CaFe$_{2}$Si$_{2}$ (I4/mmm); PBEsol; V/N 15 Å^3/atom
Cu2Al2Se3S (Pm); optPBE-vdW; conduction-band effective mass 0.56 m₀
Cs$_{4}$Cu$_{3}$AgPo$_{4}$ (I$\bar{4}$2m); r2SCAN; V/N 36 Å^3/atom
K$_{2}$In$_{2}$Si$_{3}$GeO$_{12}$ (P1); r2SCAN+D3(BJ) (remark: doubtful); hole effective mass (harmonic mean over directions) 3.311 m₀
CaZnSSe (P$\bar{4}$m2); PBEsol; average high-frequency dielectric constant 5.325; mean long-wavelength refractive index 2.308; birefringence Δn (n$_{e}$ − n$_{o}$) -0.037
In$_{3}$GaAlN$_{5}$ (R3m), +1.5% equibiaxial strain in (10$\bar{1}$0); PBEsol (remark: without LO-TO splitting); highest-frequency Γ mode without LO–TO splitting 735 cm⁻¹
ScPt2Ag (I4/mmm), on the lattice of ScPt2Zn; HSE12s; calculated band gap 0.0 eV
CsRb2At3 (P-3m1); PBEsol; lowest q = 0 optical phonon frequency ν$_{opt}$ (minus sign if imaginary) 29.97 cm⁻¹; average high-frequency dielectric constant 3.176; mean long-wavelength refractive index 1.782; birefringence Δn (n$_{e}$ − n$_{o}$) 0.003